Crystal & Symmetry & Case & Functional & Remark & Result \\
\hline
NbW$_{2}$Ge$_{2}$Si$_{4}$ & I4mm & - & DFT (PBEsol) & - & D(E) averaged from about 0.2 eV below to about 0.2 eV above E$_{F}$ 0.231 states/eV per atom; shear modulus (VRH average) 165.2 GPa; Hill Young's modulus E$_{H}$ 389.4 GPa; elastic tensor component C$_{11}$ 346.1 GPa; elastic tensor component C$_{12}$ 144.5 GPa; elastic tensor component C$_{13}$ 96.88 GPa \\
BaTlSb & P6$_{3}$mc & (10$\bar{1}$0)-oriented surface, 8.4 Å slab & HSE06 hybrid DFT & - & calculated lowest direct band-gap energy E$_{dir}$ 0.734 eV \\
MgSbSe$_{2}$I & C2/m & (100)-oriented surface, 6.6 Å slab & HSEsol & doubtful: it includes the strain energy of another functional's geometry & surface energy γ 0.22 J/m² \\
Cd$_{3}$S$_{2}$Se & Fdd2 & (010)-oriented surface, 18.8 Å slab & HSE06 hybrid DFT & - & calculated bandgap 2.14 eV \\
Zr$_{2}$AuGe$_{2}$ & P4/mbm & (100)-oriented surface, 13.6 Å slab & rev-vdW-DF2 & - & work function Φ 3.78 eV \\
Ta$_{5}$Al$_{3}$ & Fmmm & Sn replacing Ta (14-fold site), 1 of 20 replaced & r2SCAN+rVV10+SOC & doubtful: it includes the strain energy of another functional's geometry & substitutional energy 1.28 eV \\
Ti$_{3}$InS$_{6}$ & R$\bar{3}$ & neutral vacant Ti site (site 1 of 2), simulation box of 40 atoms & DFT (PBEsol) & doubtful & D(E) averaged from about 0.4 eV below to about 0.4 eV above E$_{F}$ 0.371 states/eV per atom \\
Hf2Zn3Ga & Fmmm & Al substituting for Zn (site 2 of 2), 1 in 18 & PET-OMAD-S (machine-learned potential) & - & substitutional energy -0.23 eV \\